Simulation summary

With rev-vdW-DF2, we obtain for Ga8Te5SeS2 (Pm) a mixing energy relative to Ga₈Te₅Se₃ and Ga₈Te₅S₃ in the Pm structure of 1.453 meV per atom.